Calculated properties

formula, space group, system, theory, remark, result
Pt (platinum), -, "neutral monovacancy, cell size N_atoms = 27", MS2, -, electronic DOS in a window of about ±0.4 eV centered on the Fermi energy 1.424 states/eV per atom
TaS₂ (tantalum(IV) sulfide), -, "neutral sulfur vacancy in a sheet, cell size N_atoms = 36", DFT-PBEsol, -, electronic DOS in a window of about ±0.4 eV centered on the Fermi energy 0.459 states/eV per atom
Nb₃Sb, Pm3̄n, -, WC, -, electronic DOS in a window of about ±0.4 eV centered on the Fermi energy 0.601 states/eV per atom
ZnAl, R3̄m, "neutral aluminum vacancy, cell size N_atoms = 50", optB86b-vdW, "doubtful: the k-mesh, or the interpolation on it, may be too coarse", electronic DOS in a window of about ±0.4 eV centered on the Fermi energy 0.348 states/eV per atom
PtNi₂, P3̄m1, "silver at the nickel position, -3% (0001) biaxial strain ({111} of the parent cubic lattice), 25% Ag-doped", DFT-PBE, -, electronic DOS in a window of about ±0.4 eV centered on the Fermi energy 1.174 states/eV per atom; degree of spin polarisation around EF -56.39 %; M_tot per cell 2.305 μ_B; maximum local spin moment 0.784 μ_B
VNbAs2Cl2, P2/m, "Ta substituting for Nb, 1 in 4", DFT (r2SCAN), -, electronic DOS in a window of about ±0.4 eV centered on the Fermi energy 0.330 states/eV per atom; M_tot per cell 0.001 μ_B
SrZn₁₃, Fm3̄c, "neutral zinc vacancy (12-fold site), cell size N_atoms = 28", PW91, -, electronic DOS in a window of about ±0.4 eV centered on the Fermi energy 0.196 states/eV per atom
Hf2Mo2C3, R3m, "neutral O interstitial, 28-atom cell", DFT-PBE, -, electronic DOS in a window of about ±0.4 eV centered on the Fermi energy 0.397 states/eV per atom